DFT results

[DFT-PBEsol] rutile TiO2 with 4 interstitial H and 1 Ti vacancy in 16 formula units, lowest arrangement found, stress-free, space group Cm, the ideal rutile cell's axes a ≤ b, single domain at 0 K and fixed strain (remark: the same calculation in r2SCAN+rVV10 missed its lab check; a very soft mode makes the permittivity uncertain along one axis; functionals disagree over twofold along one direction; functionals disagree on whether it's polar; the cell is polar, so this may be a frozen ferroelectric's response; undoped rutile TiO2 comes out much too soft): mean static dielectric constant ε_0 = 469, ε_a(0) = 176, b-axis static k value = 176, static relative permittivity along the c axis = 1060
[r²SCAN+rVV10 with PBEsol's Born charges and ε∞] rocksalt-structured MgO/CaO superlattice with (001) interfaces, 2 and 2 cation planes in turn, stress-free, space group P4/nmm, pseudocubic axes a ≤ b, single domain at 0 K and fixed strain (remark: not checked against measurements; r2SCAN+rVV10 misses the rise in permittivity seen in real (Be,Mg)O films): mean static dielectric constant ε_0 = 34.4, out-of-plane static dielectric constant = 10.8, ε_a(0) = 46.2, b-axis static k value = 46.2, static relative permittivity along the c axis = 10.8
[DFT-PBEsol] polar orthorhombic (Pca21) Hf0.5Zr0.5O2 with N on 1.56% of the anion sites and F on 1.56% of the anion sites, stress-free, one quasi-random Hf16Zr16O62NF cell: one third of the trace of the static dielectric tensor at fixed strain = 24.0, static k value along the long a-axis at fixed strain = 21.2, clamped static relative permittivity along b = 26.0, static dielectric tensor component ε_33 at fixed strain, with 3 along the polar axis c = 24.7
[DFT (LDA)] rs-MgO (16-f.u. supercell, 2 Mg replaced with Sr), one quasi-random cell, stress-free, space group Fmmm, pseudocubic axes a ≤ b ≤ c, single domain at 0 K and fixed strain (remark: the same calculation in r2SCAN+rVV10 missed its lab check; r2SCAN+rVV10 misses the rise in permittivity seen in real (Be,Mg)O films): mean static dielectric constant ε_0 = 16.6, ε_a(0) = 15.6, b-axis static k value = 15.6, static relative permittivity along the c axis = 18.5
[r²SCAN+rVV10 with PBEsol's Born charges and ε∞] (101)-oriented TiO₂/ZrO₂ superlattice in the rutile structure, period of 2 + 1 cation planes, zero-stress cell, P21/c symmetry, axes of the ideal rutile cell, single domain, constant strain, T = 0 K (remark: this method missed its lab check; the rutile cell can't hold a distortion that may lower it; undoped rutile TiO2 comes out much too soft): mean static dielectric constant ε_0 = 109, out-of-plane static dielectric constant = 94.3, ε_a(0) = 73.7, b-axis static k value = 148, static relative permittivity along the c axis = 107
[DFT-r2SCAN] monoclinic (P21/c) ZrO2 with Ge on 6.25% of the cation sites, clamped to the polar phase's (001) plane at +2% biaxial strain, in its own lowest orientation, one quasi-random Zr30Ge2O64 cell (remark: not checked against measurements): one third of the trace of the static dielectric tensor at fixed strain = 20.1, low-frequency clamped dielectric constant normal to the film, long and twofold axes in-plane = 22.3, mean electronic dielectric constant = 4.80, lowest principal static κ at fixed strain = 17.2, intermediate principal clamped static permittivity ε^S = 20.7, maximum principal value of the clamped static dielectric tensor (constant strain) = 22.4
[DFT-HSE06] m-Hf₀.₅Zr₀.₅O₂ (space group P21/c) with substitutional La at 6.25% and Ge at 3.12% of cation sites plus charge-compensating vacancies at 1.56% of O sites, no applied stress, one SQS realization with cell contents Zr₁₅Hf₁₄La₂GeO₆₃: one third of the trace of the static dielectric tensor at fixed strain = 19.5, lowest principal static κ at fixed strain = 16.7, intermediate principal clamped static permittivity ε^S = 20.3, maximum principal value of the clamped static dielectric tensor (constant strain) = 21.6
[DFT (LDA)] aluminum-doped tetragonal Hf₀.₅Zr₀.₅O₂ (space group P42/nmc) with Al on 6.25% of its cation sites and compensating vacancies on 1.56% of its O sites, in-plane cell vectors of the polar phase's (001) plane scaled by -1% biaxial strain, own orientation of lowest energy, one special quasi-random Hf₁₅Zr₁₅Al₂O₆₃ cell (remark: the same calculation in r2SCAN+rVV10 missed its lab check; functionals disagree widely): one third of the trace of the static dielectric tensor at fixed strain = 38.9, clamped out-of-plane static dielectric constant with the c axis lying in the film plane = 49.9, lowest principal static κ at fixed strain = 19.5, intermediate principal clamped static permittivity ε^S = 45.9, maximum principal value of the clamped static dielectric tensor (constant strain) = 51.3
[DFT-r2SCAN] lanthanum-doped tetragonal ZrO₂ (space group P42/nmc) with La on 12.5% of its cation sites and compensating vacancies on 3.12% of its O sites, in-plane cell vectors of the polar phase's (001) plane scaled by -2% biaxial strain, own orientation of lowest energy, one special quasi-random Zr₂₈La₄O₆₂ cell (remark: the same calculation in r2SCAN+rVV10 missed its lab check; the tetragonal cell is distorted, and is tetragonal only on average): one third of the trace of the static dielectric tensor at fixed strain = 36.1, out-of-plane static dielectric constant at fixed strain, with the fourfold axis along the film normal = 23.4, lowest principal static κ at fixed strain = 23.0, intermediate principal clamped static permittivity ε^S = 38.4, maximum principal value of the clamped static dielectric tensor (constant strain) = 46.9
[DFT (LDA)] La-doped m-HfO₂ (P21/c), 6.25 cat% La, with 1.56% compensating O vacancies, in-plane cell vectors of the polar phase's (111) plane scaled by +1% biaxial strain, own orientation of lowest energy, one special quasi-random Hf₃₀La₂O₆₃ cell (remark: not checked against measurements): one third of the trace of the static dielectric tensor at fixed strain = 19.1, zero-frequency out-of-plane permittivity, strain-clamped, with long axis roughly 55° and twofold axis roughly 55° from the film normal and the normal in the obtuse monoclinic angle = 20.1, mean electronic dielectric constant = 5.16, lowest principal static κ at fixed strain = 16.8, intermediate principal clamped static permittivity ε^S = 19.6, maximum principal value of the clamped static dielectric tensor (constant strain) = 20.8
[DFT-HSE06] P42/nmc polymorph of HfO₂ with an overall cation-site Y occupancy of 6.25%, a compensating O-site vacancy fraction of 1.56% and the dopants ordered to fill contiguous cation planes one at a time, perpendicular to the polar polymorph's c axis, fully relaxed Hf₃₀Y₂O₆₃ supercell (remark: the same calculation in r2SCAN+rVV10 missed its lab check; the tetragonal cell is distorted, and is tetragonal only on average; the cell is held, and may deform if free): one third of the trace of the static dielectric tensor at fixed strain = 45.0, lowest principal static κ at fixed strain = 22.3, intermediate principal clamped static permittivity ε^S = 41.6, maximum principal value of the clamped static dielectric tensor (constant strain) = 71.0
[DFT (LDA)] monoclinic (P21/c) HfO2 with Y on 3.12% of the cation sites and Nb on 3.12% of the cation sites, stress-free, one quasi-random Hf30YNbO64 cell: one third of the trace of the static dielectric tensor at fixed strain = 17.9, lowest principal static κ at fixed strain = 14.5, intermediate principal clamped static permittivity ε^S = 18.6, maximum principal value of the clamped static dielectric tensor (constant strain) = 20.6
[r²SCAN+rVV10] monoclinic (P21/c) ZrO2 with Ca on 9.38% of the cation sites and compensating vacancies on 4.69% of the O sites, stress-free, one quasi-random Zr29Ca3O61 cell: one third of the trace of the static dielectric tensor at fixed strain = 19.0, lowest principal static κ at fixed strain = 16.6, intermediate principal clamped static permittivity ε^S = 19.6, maximum principal value of the clamped static dielectric tensor (constant strain) = 20.8
[r²SCAN+rVV10] polar orthorhombic (Pca21) ZrO₂ with Cd on 6.25% of the cation sites and compensating vacancies on 3.12% of the O sites, no applied stress, one SQS realization with cell contents Zr₃₀Cd₂O₆₂: one third of the trace of the static dielectric tensor at fixed strain = 24.5, static k value along the long a-axis at fixed strain = 21.3, clamped static relative permittivity along b = 25.3, static dielectric tensor component ε_33 at fixed strain, with 3 along the polar axis c = 27.0
[DFT-HSE06] polar orthorhombic (Pca21) Hf0.5Zr0.5O2 with Ni on 9.38% of the cation sites and compensating vacancies on 4.69% of the O sites, stress-free, one quasi-random Zr15Hf14Ni3O61 cell: one third of the trace of the static dielectric tensor at fixed strain = 22.9, static k value along the long a-axis at fixed strain = 19.1, clamped static relative permittivity along b = 23.6, static dielectric tensor component ε_33 at fixed strain, with 3 along the polar axis c = 25.9
[r²SCAN+rVV10] Si-doped monoclinic ZrO₂ (P21/c) with 3.12% of cation sites doped and uncompensated O vacancies on 1.56% of O sites, no applied stress, one SQS realization with cell contents Zr₃₁SiO₆₃ (remark: not checked against measurements): one third of the trace of the static dielectric tensor at fixed strain = 19.2, mean electronic dielectric constant = 5.01, lowest principal static κ at fixed strain = 15.9, intermediate principal clamped static permittivity ε^S = 19.8, maximum principal value of the clamped static dielectric tensor (constant strain) = 21.8
[DFT (LDA)] polar orthorhombic (Pca21) ZrO₂ with Gd on 6.25% of the cation sites and compensating vacancies on 1.56% of the O sites, (111) film, ε_xx = ε_yy = 0%, single SQS cell (Zr₃₀Gd₂O₆₃) (remark: not checked against measurements): one third of the trace of the static dielectric tensor at fixed strain = 27.8, static relative permittivity ε_r along the film normal at constant strain = 26.8, mean electronic dielectric constant = 5.41, static k value along the long a-axis at fixed strain = 21.3, clamped static relative permittivity along b = 27.3, static dielectric tensor component ε_33 at fixed strain, with 3 along the polar axis c = 34.9
[DFT-HSE06] monoclinic ZrO₂ of space group P21/c with a cation-site Ge fraction of 12.5%, dopants filling adjacent cation planes in sequence normal to the polar phase's b axis, fully relaxed Zr₂₈Ge₄O₆₄ supercell: one third of the trace of the static dielectric tensor at fixed strain = 18.6, lowest principal static κ at fixed strain = 16.2, intermediate principal clamped static permittivity ε^S = 19.0, maximum principal value of the clamped static dielectric tensor (constant strain) = 20.6
[DFT (LDA)] m-ZrO₂ (space group P21/c) with substitutional Gd at 6.25% and Ce at 3.12% of cation sites plus charge-compensating vacancies at 1.56% of O sites, no applied stress, one SQS realization with cell contents Zr₂₉Gd₂CeO₆₃: one third of the trace of the static dielectric tensor at fixed strain = 20.1, lowest principal static κ at fixed strain = 16.9, intermediate principal clamped static permittivity ε^S = 20.9, maximum principal value of the clamped static dielectric tensor (constant strain) = 22.5
[DFT-r2SCAN] monoclinic (P21/c) Hf0.5Zr0.5O2 with Dy on 12.5% of the cation sites and compensating vacancies on 3.12% of the O sites, stress-free, one quasi-random Hf14Zr14Dy4O62 cell: one third of the trace of the static dielectric tensor at fixed strain = 18.7, lowest principal static κ at fixed strain = 16.1, intermediate principal clamped static permittivity ε^S = 19.1, maximum principal value of the clamped static dielectric tensor (constant strain) = 20.8
[DFT-PBEsol] polar orthorhombic (Pca21) ZrO2 with La on 6.25% of the cation sites and compensating vacancies on 1.56% of the O sites, (001) film at 0% biaxial strain, one quasi-random Zr30La2O63 cell (remark: not checked against measurements): one third of the trace of the static dielectric tensor at fixed strain = 27.5, static relative permittivity ε_r along the film normal at constant strain = 29.8, mean electronic dielectric constant = 5.46, static k value along the long a-axis at fixed strain = 23.5, clamped static relative permittivity along b = 29.2, static dielectric tensor component ε_33 at fixed strain, with 3 along the polar axis c = 29.8
[DFT-r2SCAN] Mg-doped m-Hf₀.₅Zr₀.₅O₂ (P21/c), 3.12 cat% Mg, with 1.56% compensating O vacancies, in-plane cell vectors of the polar phase's (001) plane scaled by +1% biaxial strain, own orientation of lowest energy, one special quasi-random Zr₁₆Hf₁₅MgO₆₃ cell (remark: not checked against measurements): one third of the trace of the static dielectric tensor at fixed strain = 19.4, static κ normal to the film at fixed strain, long axis out-of-plane, 2-fold axis in-plane = 16.3, mean electronic dielectric constant = 4.66, lowest principal static κ at fixed strain = 16.0, intermediate principal clamped static permittivity ε^S = 21.0, maximum principal value of the clamped static dielectric tensor (constant strain) = 21.2
[DFT (LDA)] t-phase HfO₂ (space group P42/nmc) with 6.25 cation% Ce, no applied stress, one SQS realization with cell contents Hf₃₀Ce₂O₆₄ (remark: the same calculation in r2SCAN+rVV10 missed its lab check; functionals disagree widely): one third of the trace of the static dielectric tensor at fixed strain = 50.7, lowest principal static κ at fixed strain = 20.0, intermediate principal clamped static permittivity ε^S = 62.3, maximum principal value of the clamped static dielectric tensor (constant strain) = 69.9
[DFT-PBEsol] monoclinic (P21/c) ZrO2 with Zn on 3.12% of the cation sites and compensating vacancies on 1.56% of the O sites, clamped to the polar phase's (111) plane at +2% biaxial strain, in its own lowest orientation, one quasi-random Zr31ZnO63 cell (remark: not checked against measurements): one third of the trace of the static dielectric tensor at fixed strain = 22.1, zero-frequency out-of-plane permittivity, strain-clamped, with long axis roughly 55° and twofold axis roughly 55° from the film normal and the normal in the obtuse monoclinic angle = 23.2, mean electronic dielectric constant = 5.43, lowest principal static κ at fixed strain = 18.9, intermediate principal clamped static permittivity ε^S = 23.3, maximum principal value of the clamped static dielectric tensor (constant strain) = 24.3